{"compound": "LaLuO3", "space_group": "P3m1", "system": "(11-20) surface, 5.6 Å film", "method": "DFT-PBEsol", "electron affinity [eV]": 1.4}